Computed values

PtGe3O8 in #113, (101) surface | r2SCAN meta-GGA | surface energy 1.34 J/m²
Ta8CuAu3 in P4/mmm, (113) surface | r2SCAN meta-GGA | surface energy 2.16 J/m²
Os4NdP12 skutterudite, (110) surface | r2SCAN meta-GGA | surface energy 1.68 J/m²
Ta5N6 in #193, (10-12) surface | r2SCAN meta-GGA | surface energy 2.11 J/m²